Computed values

crystal  system  functional  remark  CQ(¹¹⁵In) [MHz]
bixbyite In₂O₃  selenium-for-oxygen substitution, charge +1, spin 1/2, about C1 symmetry, nucleus: In with 5 O at 2.09 to 2.24 Å and 1 Se at 2.90 Å, 2.9 Å from the atom with the most spin  DD-PBE0 on HSE06 geometries  this charge is never the stable one; the sign means little, as η is near 1  137